Computed values

r2SCAN on HSE06 geometries run on magnesium oxide MgO, Zr_Mg, charge 0, spin 1, about D4h symmetry, nucleus: Mg with 6 O at 2.10 to 2.13 Å, 3.0 Å from the atom with the most spin, mean of 8 alike (remark: the isotropic part lacks core polarization) finished: isotropic HFCC of magnesium-25 = 0.55 MHz, anisotropic ²⁵Mg hyperfine coupling constant b (A∥ = a + 2b) = -0.19 MHz